Computed values

Crystal, Space group, Case, Functional, Remark, Isotropic HFC a_iso for cobalt-59 [MHz], Anisotropic ⁵⁹Co hyperfine parameter b (A∥ = a + 2b) [MHz]
HfZrO₄ (HZO), Pc, "Co substituting for Hf (Co_Hf), polar orthorhombic phase, Hf and Zr in alternate (001) planes, charge -1, spin 2, about C1 symmetry, nucleus: Co with 6 O at 1.86 to 2.22 Å, part of the defect and with the most spin", HSE06, "transition-metal guests' couplings missed their lab check; the orbital term is left out, and may be large", -162, 47.0